PBEsol on r2SCAN+rVV10 geometries run on polar o-phase (Pca21) ZrO2 (001) film with 6 layers of metal ions and vacuum on both sides, polar axis c, 1×2 cell, with 2 × (OH⁻ added on the positive face and H⁺ added on the negative face), doped with 1 Si for Zr per 53 Å² cell, dopants in the middle layers (remark: not checked against measurements) finished: solution energy with α-cristobalite consumed and monoclinic ZrO2 released = 1.132 eV per Si
one-shot HSE06 on r2SCAN+rVV10 orbitals and geometries run on a free-standing (-111) film of 6 cation layers cut from monoclinic (P21/c) HfO2, 2×1 cell, bare, doped with 1 Si for Hf per 87 Å² cell, dopants in the outermost cation layer (remark: not checked against measurements) finished: solution energy with α-cristobalite consumed and monoclinic HfO2 released = 1.063 eV per Si
one-shot HSE06 on r2SCAN+rVV10 orbitals and geometries run on unsupported 6-cation-layer Hf0.5Zr0.5O2 (101) slab cleaved from the tetragonal P42/nmc phase, indexed on a 3.6 × 3.6 × 5.2 Å cell, Hf and Zr in alternate planes, bare, doped with 1 Si for Hf per 45 Å² cell, dopants in the middle layers (remark: not checked against measurements) finished: solution energy with α-cristobalite consumed and monoclinic HfO2 released = 0.980 eV per Si